First-principles data

Task: estimate the r2SCAN meta-GGA result for GaBNP (P3m1).
Answer: frequency of the lowest Γ-point optical mode (negative values denote imaginary frequencies) 169.8 cm⁻¹, lattice thermal conductivity (κxx + κyy + κzz)/3 at room temperature 142.6 W/m-K, lattice thermal conductivity perpendicular to the c axis at room temperature 163.6 W/m-K, lattice thermal conductivity in the c direction at room temperature 100.8 W/m-K and isotopically pure lattice thermal conductivity κ_pure at room temperature, averaged over x, y and z 152.5 W/m-K

Task: estimate the r2SCAN meta-GGA result for WMo2S5Te (Cm).
Answer: conduction-band effective mass 0.64 m₀

Task: estimate the PET-MAD-S 1.6+D3(BJ) (machine-learned potential) result for GaAl2N3 (Imm2) (-1% biaxial strain parallel to (001)).
Answer: lattice thermal conductivity (κxx + κyy + κzz)/3 at room temperature 119.8 W/m-K and isotopically pure lattice thermal conductivity κ_pure at room temperature, averaged over x, y and z 126.4 W/m-K

Q: What does PBEsol+DMFT give for Zr2MnRh (P4/mmm)?
A: The largest long-lived d-shell local moment in the paramagnetic state is 0.183 μ_B, the maximum instantaneous local moment of a d shell is 1.812 μ_B and the quasiparticle mass enhancement factor m*/mb is 1.155.